formula & system & method & remark & result \\
\hline
amorphous Ga-Zn oxide (Ga:Zn = 1:5) & Zn atom (bonded to 4 O; 2.80 Å from the defect) at interstitial H (charge -1; as a hydroxyl; nearest metals Ga at 2.4 Å, Zn at 2.4 Å, Zn at 2.8 Å, Zn at 3.0 Å and Zn at 3.1 Å) & HSE06 on r2SCAN geometries & such values missed their lab check; a learned potential made the glass; metals trap two of the electrons, and in HSE06 such forms are almost never as stable as charge +1; includes a lasting rearrangement of the glass & ⁶⁷Zn NQCC (C_Q) 9.2 MHz \\
amorphous In-Ga-Zn oxide (In:Ga:Zn = 1:3:6) & Zn atom (with a share of the trapped electrons; neighbours O at 1.99, 2.03 and 2.15 Å; nearest metal Zn at 2.41 Å; 2.61 Å from the defect) at interstitial H (charge -1; as a hydroxyl; nearest metals Zn at 2.6 Å, Zn at 2.6 Å, Zn at 2.6 Å, Ga at 2.6 Å and Zn at 2.8 Å) & LAK on r2SCAN geometries & such values missed their lab check; a learned potential made the glass; it may ionize in a larger cell; metals trap two of the electrons, and in HSE06 such forms are almost never as stable as charge +1; includes a lasting rearrangement of the glass & ⁶⁷Zn NQCC (C_Q) 24.2 MHz; η_Q 0.57 \\
non-crystalline In-Zn oxide of metal composition In:Zn = 1:5 & Zn atom (bonded to 4 O; 2.92 Å from the defect) at an O vacancy (charge +2; the missing O was bonded to 2 In and 2 Zn; nearest metals Zn at 2.3 Å, Zn at 2.4 Å, In at 2.4 Å, In at 2.7 Å and Zn at 2.9 Å) & DFT-r2SCAN & such values missed their lab check; a learned potential made the glass & ⁶⁷Zn NQCC (C_Q) -15.3 MHz; η_Q 0.60 \\
non-crystalline Ga-Zn oxide of metal composition Ga:Zn = 1:2 & Zn atom (bonded to 4 O; 3.38 Å from the defect) at an O vacancy holding two H (charge +2; as one H on metal and a hydroxyl; the missing O was bonded to 1 Ga and 3 Zn; nearest metals Ga at 1.7 Å, Zn at 2.1 Å, Zn at 2.3 Å, Zn at 2.9 Å and Ga at 3.4 Å) & DFT-r2SCAN & such values missed their lab check; a learned potential made the glass & ⁶⁷Zn NQCC (C_Q) 20.8 MHz; η_Q 0.68 \\
non-crystalline In-Zn oxide of metal composition In:Zn = 1:2 & Zn atom (bonded to 5 O; to 4 O without the defect; 3.57 Å from the defect) at an O vacancy (charge 0; the missing O was bonded to 1 In and 2 Zn; nearest metals Zn at 1.6 Å, Zn at 1.6 Å, In at 1.9 Å, Zn at 3.3 Å and Zn at 3.4 Å) & HSE06 on r2SCAN geometries & such values missed their lab check; a learned potential made the glass & ⁶⁷Zn NQCC (C_Q) -22.9 MHz \\